Simulation summary

| crystal | symmetry | system | method | remark | result |
|---|---|---|---|---|---|
| cubic perovskite cesium cadmium fluoride | Pm-3m | biaxial ε∥ = +2%, (001) plane | DFT-r2SCAN | doubtful | hole effective mass (harmonic mean over directions) 1.003 m₀ |
| HgPb3Se4 | R3m | - | DFT-PBEsol | - | hole effective mass (harmonic mean over directions) 0.498 m₀ |
| C2SiZr | P63mc | - | WC | - | hole effective mass (harmonic mean over directions) 0.969 m₀ |
| Cd2HfO6Sn | R3 | - | DFT-PBE | - | hole effective mass (harmonic mean over directions) 2.502 m₀; polycrystalline shear modulus in the Voigt-Reuss-Hill approximation 72.60 GPa; VRH-averaged elastic modulus E 189.2 GPa; second-order elastic constant C11 287.2 GPa; second-order elastic constant C12 134.2 GPa |